First-principles data

PBEsol gives ZrRuAl (Cmcm) a Debye temperature Θ_D from the average sound velocity of 406.6 K.
PET-OMat-S (machine-learned potential) predicts that B_C (site 2 of 2) in Ti4C3O (#65) (1 out of 12) has a substitution energy of 0.81 eV.
r2SCAN+rVV10 gives RhPt5In2 (Pbam) a mean density of states in a window of roughly ±0.4 eV centred on E_F of 0.742 states/eV per atom.
PBEsol predicts that a neutral Ni-on-Sb antisite in CoNi2InSb (P-6m2) (30-atom cell) has a mean density of states in a window of roughly ±0.4 eV centred on E_F of 0.938 states/eV per atom, a spin polarisation in the vicinity of the Fermi level of -18.11 %, a total spin magnetic moment of the cell of 4.261 μB and a largest local spin magnetic moment μ_spin of 0.855 μB.
r2SCAN gives Au_Cu in intermetallic MgAgCu (#129) (1 out of 8) a mean density of states in a window of roughly ±0.4 eV centred on E_F of 0.286 states/eV per atom.
r2SCAN predicts that tungsten diboride (WB2) (#166) has a heat of formation of -0.34 eV atom⁻¹.
N12 gives Co_Si in chalcopyrite magnesium silicon arsenide (1 out of 10) (remark: doubtful) a substitution energy of 1.77 eV.
r2SCAN+rVV10 gives Ti_La in lithium lanthanum iron oxide (LiLa2FeO6) (#148) (1 out of 8) (remark: not the ground state) a total spin magnetic moment of the cell of 11 μB and a largest local spin magnetic moment μ_spin of 2.360 μB.
r2SCAN+D4 gives a K2TlPO4(100) slab (#44) (11.3-Å-thick slab) an E_vac − E_VBM of 4.93 eV.
mTASK predicts that a nanosheet of ordered W0.5Mo0.5S1.5Se0.5 (#26) (3 layers thick) (remark: doubtful) has an E_vac − E_VBM of 5.76 eV.
rev-vdW-DF2 gives a (010)-oriented film of intermetallic Hf2Co2Zn (roughly 10 angstroms thick, using the ordered phase's crystallographic axes) an electron work function of 4.38 eV.
PBEsol predicts that V_Cd^0 (site 3 of 5) in ordered Cd0.625Hg0.25Zn0.125S (#8) (relative to the pure elements, supercell of 48 atoms) has a formation enthalpy of 3.76 eV.
PBEsol gives ordered Sn0.6Si0.2Ge0.2 (#160) a heat of formation of 0.09 eV atom⁻¹.
WC gives a (010)-oriented surface of potassium gold selenide (KAuSe) (#63) (16.3-Å-thick slab) an E_surf of 0.24 J/m^2.
r2SCAN predicts that Ge_As in lanthanum palladium arsenide (LaPdAs) (#194) (1 out of 8) has an a-axis lattice constant of 4.397 Å, a lattice constant c of 8.066 Å, an average nearest-neighbor distance at the 3-coordinate dopant site of 2.526 Å and a ΔV/V (per-atom volumes) of 0.341 %.
vdW-DF-C09 gives Ti_Cu^0 in intermetallic TiRhCuSn (#216) (relative to the pure elements, supercell of 32 atoms) (remark: doubtful: it includes the strain energy of another functional's geometry) a formation enthalpy of -0.34 eV.